DFT results

| compound | space group | method | remark | result |
|---|---|---|---|---|
| Rb2AuBr | P4/mmm | BEEF-vdW | - | θ_D from the mean sound velocity 121.6 K |
| Zn₈SnGe₃O₁₆ | Cm, monoclinic | rigid-ion Morse (force field) | doubtful: the cell isn't fully relaxed | θ_D from the mean sound velocity 510.7 K |
| Be₄HgS₅ | R3m, rhombohedral | DFT-PBEsol | - | θ_D from the mean sound velocity 447.2 K |
| HfIrCu | Cmcm | DFT-PBEsol | - | θ_D from the mean sound velocity 291.7 K |
| PdCuZn₂ | Pmmn, orthorhombic | DFT-HSE06 | - | θ_D from the mean sound velocity 276.0 K |
| MgNiP | P-6m2 | DFT-PBEsol | - | θ_D from the mean sound velocity 449.9 K |
| Sc₂SSe₂ | Immm, orthorhombic | DFT-PBEsol | - | θ_D from the mean sound velocity 346.0 K; hole eff. mass (directional harmonic avg.) 0.291 m_0 |
| CdZn₇S₆Se₂ | P3m1, trigonal | DFT-PBEsol | - | θ_D from the mean sound velocity 307.7 K |
| Tl2Sn2S3 | C2/m | PET-MAD-S 1.6 (machine-learned potential) | - | θ_D from the mean sound velocity 161.2 K |
| TiRhCu2 | P4/mmm | DFT-PBEsol | - | θ_D from the mean sound velocity 348.4 K |
| LaSc₄ | I4/mmm, tetragonal | PET-OMat-S (machine-learned potential) | - | θ_D from the mean sound velocity 254.5 K |
| Y2ZnIn | P4/mmm | HISS | - | θ_D from the mean sound velocity 298.5 K |
| LiSi₂Sb₃ | Imm2, orthorhombic | DFT-PBEsol | - | θ_D from the mean sound velocity 221.1 K |
| KNaMg₂Bi₂ | P4mm, tetragonal | DFT-HSE06 | - | θ_D from the mean sound velocity 170.7 K |
| NaSr2AcTe4 | P2/m | DFT-PBEsol | - | θ_D from the mean sound velocity 190.3 K |
| LaSeF | R-3m, rhombohedral | DFT-PBEsol | - | θ_D from the mean sound velocity 213.5 K |
| BaMg₂AsBi | P3m1, trigonal | DFT-PBEsol | - | θ_D from the mean sound velocity 242.9 K |
| NbV₃C₄ | Pmmm, orthorhombic | DFT-PBEsol | - | θ_D from the mean sound velocity 907.2 K |
| Ca2Ga2O5 | Fmmm | DFT-PBEsol | - | θ_D from the mean sound velocity 516.4 K |
| Zr₂SiN | R-3m, rhombohedral | DFT-PBEsol | - | θ_D from the mean sound velocity 391.3 K |
| Ca2AuMg | P4/mmm | DFT-HSE06 | - | θ_D from the mean sound velocity 210.1 K |
| Nb₅Fe | Cmmm, orthorhombic | DFT-PBEsol | - | θ_D from the mean sound velocity 363.7 K |
| Ga₅NP₄ | Imm2, orthorhombic | PET-MAD-S 1.6 (machine-learned potential) | - | θ_D from the mean sound velocity 454.6 K |
| In₅GaAs₂Sb₄ | Cm, monoclinic | DFT-PBEsol | - | θ_D from the mean sound velocity 213.3 K |